Computed values

We ran r²SCAN ΔSCF on r²SCAN+rVV10 geometries on a surface O atom (bonded to O and 3 Hf; 2.4 Å below the adsorbate-free surface's top heavy atom; one of 2 alike) beside reacted F2 (split into 2 × F (on Hf)) on hydroxylated (-111) surface of monoclinic HfO2 (2.3 terminal OH/nm², 2.3 bridging OH/nm², 2.3 H2O/nm²) (surface concentration Γ = 0.76 nm⁻²) (remark: its lab check passed, but had no case like this; other products may be lower) and found that its initial-state contribution to the O 1s core-level shift relative to the substrate peak is 2.15 eV.
When a surface O atom (bonded to O and 3 La; 2.7 Å below the adsorbate-free surface's top heavy atom) beside reacted XeF2 (split into Xe (with no bond to the surface) and 2 × F (on La)) on hydroxylated hexagonal La2O3(0001) (10.0 OH/nm²) (surface concentration Γ = 0.83 nm⁻²) is calculated with r²SCAN ΔSCF on r²SCAN+rVV10 geometries (remark: its lab check passed, but had no case like this; one of several forms of this termination; the surface is metastable, as it has a lower form; the substrate's O line converged slowly; other products may be lower), the initial-state contribution to the O 1s core-level shift relative to the substrate peak is 2.46 eV.
When an O atom (in C4H12NO3Si; bonded to O and C; accepting an H bond from O) of the adsorbed product of the step O-SiH2(NEt2)* + O3 → O-SiH2(NEtCHMe-OOOH)* (earlier: SiH2(NEt2)2 binds at O-H and loses NEt2 as HNEt2) on (101) surface of α-cristobalite SiO2 with a single-silanol density of 4.9 nm⁻² (surface concentration Γ = 0.61 nm⁻²) is calculated with r²SCAN ΔSCF on r²SCAN+rVV10 geometries (remark: not checked against measurements; the product may have lower forms), the initial-state (IS) contribution to the O 1s core-electron binding energy (CEBE) shift from O bound to another O atom in gaseous O3 is -0.73 eV.
We ran r²SCAN ΔSCF on Al on Si's site next to Al on Si's site in HfSiO4 (I41/amd) (charge 0, atom: O with 1 O at 1.49 Å, 1 Al at 1.85 Å and 1 Hf at 2.12 Å, 1.9 Å from the defect) (remark: such values missed their lab check) and found that its initial-state O 1s binding-energy shift with respect to the pristine crystal is 2.77 eV.
When an O atom (in C12H10Co2O6; bonded to C; 2.8 Å above the adsorbate-free surface's top heavy atom) of reacted dicobalt hexacarbonyl tert-butylacetylene (rearranged) on bare AlN(10-10) (coverage 0.59 per nm²) is calculated with r²SCAN ΔSCF on r²SCAN+rVV10 geometries (remark: not checked against measurements; other products may be lower), the initial-state part of the O 1s shift (relative to O bonded to C in gaseous CCTBA) is -0.02 eV.
We ran r²SCAN ΔSCF on r²SCAN+rVV10 geometries on an O atom (bonded to O, and to Si of the surface; one of 2 alike) of intact adsorbed O3 on bare β-Si3N4(10-10) (coverage 0.76 per nm²) (remark: not checked against measurements; a bond of the surface opens) and found that its initial-state (IS) contribution to the O 1s core-electron binding energy (CEBE) shift from O bound to another O atom in gaseous O3 is -1.13 eV.
When an O atom (bonded to H and C) of intact adsorbed HCOOH on clean GaAs(110) slab (surface concentration Γ = 0.74 nm⁻²) is calculated with r²SCAN ΔSCF on r²SCAN+rVV10 geometries (remark: not checked against measurements), the initial-state part of the O 1s BE shift, referenced to O bonded to H and C in gaseous HCOOH is 1.06 eV.
We ran r²SCAN ΔSCF on r²SCAN+rVV10 geometries on an O atom (in HO2; bonded to O, and to Ti of the surface; accepting an H bond from O) of the adsorbed product of the step OH* + H2O2 → OOH* + H2O on (001)-oriented anatase TiO2 after surface hydroxylation (4.7 × 10¹⁴ terminal OH groups/cm²) (surface concentration Γ = 0.78 nm⁻²) (remark: the real surface's full reconstruction is left out; the product may have lower forms) and found that its initial-state contribution to the O 1s core-level shift relative to the substrate peak is 1.37 eV.
When Al-site Re in α-Al2O3 (charge +4, atom: O with 1 Re at 1.82 Å and 3 Al at 1.96 to 2.21 Å, 1.8 Å from the defect) is calculated with r²SCAN ΔSCF (remark: such values missed their lab check), the initial-state O 1s binding-energy shift with respect to the pristine crystal is 4.27 eV.
We ran r²SCAN ΔSCF on r²SCAN+rVV10 geometries on an O atom (bonded to H and C; donating an H bond to O) of intact adsorbed acetic acid on clean Cu2O(111) slab (surface concentration Γ = 0.81 nm⁻²) (remark: its lab check passed, but had no case like this; another termination may be more stable; the surface is metastable, as it has a lower form; includes a rearrangement of the slab) and found that its initial-state contribution to the O 1s core-level shift relative to the substrate peak is 0.76 eV.
When an O atom (in C2H6InO3; bonded to C and O) of the adsorbed product of the step O-InMe2* + O3 → O-InMe(CH2-OOOH)* (earlier: InMe3 binds at O-H and loses Me as CH4) on hydroxylated bixbyite In2O3(111), with 3.4 bridging OH per nm² (coverage 0.56 per nm²) is calculated with r²SCAN ΔSCF on r²SCAN+rVV10 geometries (remark: its lab check passed, but had no case like this; the product may have lower forms), the initial-state contribution to the O 1s core-level shift relative to the substrate peak is 3.21 eV.